{"formula": "Mo4SeS7", "sg": "Cm", "case": "+0.75% biaxial strain in the (001) plane", "xc": "PBE+D3(BJ)", "remark": "doubtful", "mean electron mass [m_e]": 0.58}
{"formula": "Lu3LaB", "sg": "Pm-3m", "xc": "WC", "calculated band gap [eV]": 0.00}
{"formula": "Sc6InN7", "sg": "R-3m", "case": "at 6 GPa", "xc": "RPBE", "calculated smallest direct gap [eV]": 1.184}
{"formula": "InScN₂", "sg": "R3̄m, #166", "xc": "DFT-LDA", "volume [Å³/atom]": 11.5}
{"formula": "anatase HfO2", "sg": "I41/amd", "xc": "HSE06@PBE", "calculated band gap [eV]": 6.28, "measured": "HfO2 (amorphous): band gap = 5.7 eV (electron energy loss spectroscopy)"}
{"formula": "In₂Ag₂Au₃Sb₃", "sg": "C2/m, #12", "xc": "GGA-PBEsol", "density of states within about 0.2 eV of the Fermi level [states/eV per atom]": 0.372}
{"formula": "ZrSn₃Se₈", "sg": "P3̄m1, #164", "xc": "PBE+D3(BJ)", "energy of formation [eV/atom]": -0.61}
{"formula": "Pd", "sg": "Fm-3m", "xc": "GGA-PBE", "density of states within about 0.2 eV of the Fermi level [states/eV per atom]": 2.241, "mean Fermi velocity [10⁵ m/s]": 2.782, "shear modulus (Hill average) [GPa]": 46.71, "Young's modulus (Hill average) [GPa]": 128.4, "elastic constant C11 [GPa]": 206.1, "elastic constant C12 [GPa]": 153.2, "measured": "shear modulus = 46 GPa, Young's modulus = 112 GPa (fcc, 298 K), C11 = 227.1 GPa (cubic, single crystal), C12 = 176.1 GPa (fcc, 0 K)"}
{"formula": "KBaZrNbO6", "sg": "F-43m", "case": "-0.8% biaxial strain in the (001) plane", "xc": "SevenNet-0 (machine-learned potential)", "volume [Å³/atom]": 14.2}
{"formula": "YAgO₂", "sg": "P6₃/mmc, #194", "xc": "DFT-LDA", "calculated smallest direct gap [eV]": 2.874}
{"formula": "Pd5InSn", "sg": "R3m", "xc": "PET-MAD-S 1.6 (machine-learned potential)", "remark": "without LO-TO splitting", "top optical phonon [cm-1]": 200}
{"formula": "KLuS2", "sg": "R-3m", "case": "-1.5% biaxial strain in the (10-10) plane", "xc": "PBEsol+D3(BJ)", "calculated smallest direct gap [eV]": 2.671}
{"formula": "double hexagonal close-packed La", "case": "initial structure: P63/mmc", "xc": "r²SCAN", "density [g/cm³]": 6.163, "mean distance to the nearest neighbour [Å]": 3.724, "lattice constant a [Å]": 3.786, "lattice constant c [Å]": 12.06, "shortest distance from La to another atom [Å]": 3.724, "measured": "density = 6146 kg/m³ (293 K), a = 3.774, c = 12.17 Å (hexagonal)"}
{"formula": "BiSbSe3", "sg": "R3m", "case": "+0.5% biaxial strain in the (0001) plane", "xc": "PBE+D3(BJ)", "remark": "without LO-TO splitting", "top optical phonon [cm-1]": 191}
{"formula": "Ru2Ir2Co", "sg": "R3m", "case": "+4.5% uniaxial strain along [0001]", "xc": "GGA-PBEsol", "mean transverse strain [%]": -0.666}
{"formula": "CaNi2P2", "sg": "I4/mmm", "xc": "GGA-PBEsol", "density of states within about 0.2 eV of the Fermi level [states/eV per atom]": 0.425, "Drude plasma energy (mean over directions) [eV]": 4.717, "Drude plasma energy (in the basal plane) [eV]": 4.342, "Drude plasma energy (along c) [eV]": 5.389, "resistivity times mean free path, ρλ (mean over directions) [10⁻¹⁶ Ω m²]": 12.00, "resistivity times mean free path, ρλ (in the basal plane) [10⁻¹⁶ Ω m²]": 13.57}
{"formula": "Sn3SiO8", "sg": "Pmmm", "case": "+2% biaxial strain in the (010) plane, other dimensions held", "xc": "r2SCAN+rVV10", "mean electron mass [m_e]": 0.19}
{"formula": "AlCr₃N", "sg": "Pm3̄m, #221", "case": "using the Cr₃GaN cell parameters", "xc": "GGA-PBEsol", "largest spin moment on one atom [μB]": 0.000, "Poisson's ratio (Hill average)": 0.303, "longitudinal speed of sound in a polycrystal [km/s]": 8.333, "transverse speed of sound in a polycrystal [km/s]": 4.434, "elastic Debye temperature [K]": 667.6}
{"formula": "AuNaBr₂", "sg": "R3̄m, #166", "case": "using the AgAuBr₂ cell parameters", "xc": "r²SCAN", "mean distance to the nearest neighbour [Å]": 2.875, "mean distance from the Na site to its 6 nearest neighbours [Å]": 2.910}
{"formula": "Ge₂SbGaTe₅", "sg": "P3m1, #156", "case": "ordered, space group P3m1, 40% unlike pairs", "xc": "DFT-LDA", "volume [Å³/atom]": 27.2}
{"formula": "InSc₂YN₄", "sg": "I4/mmm, #139", "case": "-0.8% axial strain in the [110] direction", "xc": "GGA-PBEsol", "mean electron mass [m_e]": 0.31}
{"formula": "WV₂TaO₈", "sg": "Cmm2, #35", "case": "using the TaNb₂WO₈ cell parameters", "xc": "GGA-PBEsol", "mean distance to the nearest neighbour [Å]": 1.983, "mean distance from the V site to its 6 nearest neighbours [Å]": 2.038}
{"formula": "Ti₂SiGe", "sg": "P6̄m2, #187", "xc": "DFT-LDA", "calculated band gap [eV]": 0.00}
{"formula": "PbVPCl", "case": "nanosheet", "xc": "BLYP", "remark": "doubtful", "density of states within about 0.2 eV of the Fermi level [states/eV per atom]": 0.357}